Simulation summary

crystal; space group; system; method; result
La3CBi; Cmmm; -; r2SCAN; bulk modulus B_0 53 GPa
V2GaC; P63/mmc, no. 194; (10-11) slab; r2SCAN; γ_surf 2.34 J/m^2
AgCuAl2S4; I-4, no. 82; (102) slab; r2SCAN+rVV10; γ_surf 0.79 J/m^2
Sm3Pd3Ga8; Immm, no. 71; (001) slab; BEEF-vdW, on RPBE's structures; energy of adsorption E_ad of hydrogen at the BEEF-vdW level -0.16 eV
KTi4GeO2Te2; P4mm, no. 99; -; r2SCAN; magnetization M 0.06 μB/atom
As15Te2S16Br15; P1; -; HSE06+D3; "theoretical band gap including spin-orbit coupling 2.10 eV; density 4.29 g cm⁻³; energy above the convex hull of competing phases 18 meV/atom"
MgGeTeO6; P-31c, no. 163; -; r2SCAN+rVV10; "energy of the next band above the CBM at the same k-point, relative to the CBM 1.22 eV; minimum energy spacing between the highest and second-highest valence bands near the band edge 0.00 eV; m_h* along the lightest direction 2.25 m_e; m_h* along the heaviest direction 14.39 m_e; abs(E_v↑ − E_v↓) 0.00 eV; separation ΔE between the top valence band and the next lower band at the hole band edge 0.13 eV"
weberite-type Y3TaO7; C2221, no. 20; -; HSE06; theoretical bandgap 5.18 eV
K2TaWO6; Fm-3m, no. 225; -; r2SCAN; "density 7.23 g cm⁻³; energy above the convex hull of competing phases 14 meV/atom; cohesive energy 6.08 eV atom⁻¹; electronic DOS g(E_F) 0.17 per eV per atom"
CuZnAl2GeSi2BN8; Pc; -; HSE06; "theoretical E_g (direct) 3.82 eV; theoretical band gap including spin-orbit coupling 3.64 eV; energy above the convex hull of competing phases 111 meV/atom"
LaCu3Ti4O12; Im-3, no. 204; (211) slab; r2SCAN; γ_surf 1.28 J/m^2
Ba5SrO6; C2/m; -; HSE06; "theoretical E_g (direct) 3.48 eV; theoretical band gap including spin-orbit coupling 3.44 eV"